baddeleyite (ZrO2), Si replacing Zr, charge +1, spin 1/2, about C1 symmetry, nucleus: Zr with 7 O at 2.04 to 2.30 Å, 3.51 Å from the atom with the most spin by PBEsol on HSE06 geometries → ⁹¹Zr quadrupole coupling constant CQ -25.1 MHz, local spin population from Voronoi analysis -0.001 electrons
HfZrO4 in Pc, Al on Zr's site, polar orthorhombic phase, Hf and Zr in alternate (001) planes, charge +1, spin 1, about C1 symmetry, nucleus: Zr with 7 O at 2.00 to 2.51 Å, 2.51 Å from the atom with the most spin by r2SCAN on HSE06 geometries (remark: a lower, rearranged state exists) → ⁹¹Zr quadrupole coupling constant CQ -37.8 MHz, local spin population from Voronoi analysis -0.008 electrons